Simulation summary

According to HSE06 ΔSCF on r2SCAN+rVV10 geometries, a C atom (bonded to 3 H and C; one of 3 alike) of intact adsorbed AlEt3 on trimethylsilylated α-cristobalite SiO2(101) (2.4 OSiMe3/nm², 2.4 OH/nm²) (adsorbed at a surface density of 0.61 × 10¹⁴ per cm²) (remark: its lab check passed, but had no case like this; one of several forms of this termination) has a binding energy Eb of the carbon 1s level with respect to the vacuum level of the surface without adsorbates (calibrated to one measured line) of 288.92 eV. According to r2SCAN ΔSCF on r2SCAN+rVV10 geometries, a C atom (in C3H9Si; bonded to 3 H and Si; one of 3 alike) of reacted SiMe3(OMe) (split into C3H9Si (on O) and CH3O (on Hf)) on HfO2(-111) (monoclinic, hydroxylated, 2.3 terminal OH nm⁻² + 2.3 bridging OH nm⁻²) (adsorbed at a surface density of 0.76 × 10¹⁴ per cm²) (remark: its lab check passed, but had no case like this; other products may be lower) has a binding energy Eb of the carbon 1s level with respect to the vacuum level of the surface without adsorbates (calibrated to one measured line) of 289.31 eV. According to RPBE ΔSCF on r2SCAN+rVV10 geometries, a C atom (in C5O5W; bonded to O and W, and to Ru of the surface) of reacted W(CO)6 (split into C5O5W (on Ru) and CO (on Ru)) on pristine Ru(0001) (adsorbed at a surface density of 0.99 × 10¹⁴ per cm²) (remark: its lab check passed, but had no case like this; other products may be lower) has a binding energy of the C 1s photoemission line (zero at the Fermi level, calibrated using one measured line) of 285.18 eV. According to HSE06 ΔSCF on r2SCAN+rVV10 geometries, a C atom (bonded to 2 H, C and Ru) of intact adsorbed RuCpEt(CO)2 on a-Al2O3 (7.2 OH/nm²) (adsorbed at a surface density of 0.90 × 10¹⁴ per cm²) (remark: its lab check passed, but had no case like this; one small patch, and a learned potential made the glass; the surface is metastable, as it has a lower form) has a binding energy Eb of the carbon 1s level with respect to the vacuum level of the surface without adsorbates (calibrated to one measured line) of 289.29 eV. At the PBEsol ΔSCF on r2SCAN+rVV10 geometries level, a C atom (in C3H9Si; bonded to 3 H and Si; one of 3 alike) of the adsorbed product of the step SiMe3(NMe2) → SiMe3* + NMe2* on Mo(110), with half a layer of O in threefold hollows (2×1) (coverage 0.89 per nm²) (remark: its lab check passed, but had no case like this; the product may have lower forms; the hole is probably overscreened in this small cell) shows a binding energy of the C 1s photoemission line (zero at the Fermi level, calibrated using one measured line) of 284.37 eV. At the PBEsol ΔSCF on r2SCAN+rVV10 geometries level, a C atom (bonded to 3 H and N; one of 4 alike) of intact adsorbed SiMe2(NMe2)2 on hydroxylated m-ZrO2(-111) at a bridging OH coverage of 4.5 nm⁻² (adsorbed at a surface density of 0.75 × 10¹⁴ per cm²) (remark: its lab check passed, but had no case like this; a bond of the surface opens) shows a binding energy Eb of the carbon 1s level with respect to the vacuum level of the surface without adsorbates (calibrated to one measured line) of 290.38 eV. At the PBEsol ΔSCF on r2SCAN+rVV10 geometries level, a C atom (in C6H5S; bonded to H and 2 C, and to Co of the surface; C-C 1.43 to 1.44 Å, C-surface Co 2.04 Å; one of 2 alike) of reacted PhSH (split into C6H5S (on Co) and H (on Co)) on pristine Co(0001) (adsorbed at a surface density of 1.19 × 10¹⁴ per cm²) (remark: its lab check passed, but had no case like this; other products may be lower) shows a binding energy of the C 1s photoemission line (zero at the Fermi level, calibrated using one measured line) of 284.38 eV. According to RPBE ΔSCF on r2SCAN+rVV10 geometries, a C atom (bonded to H and 2 O) of intact adsorbed HCOOH on pristine Ir(111) (adsorbed at a surface density of 0.98 × 10¹⁴ per cm²) has a binding energy of the C 1s photoemission line (zero at the Fermi level, calibrated using one measured line) of 287.31 eV.